Computed values

Calculations on magnesium boron nitride in P4/mmm, #123 (-2% biaxial strain in the (001) plane) with hybrid DFT (HSE06) yield a lattice strain Δd/d0 of the (001) planes of 0.757 %. With DFT (r2SCAN), we obtain for intermetallic Zr₅NiZn₄ in P4/mmm, #123 (+0.8% biaxial strain in the (001) plane) a lattice strain Δd/d0 of the (001) planes of -1.032 %.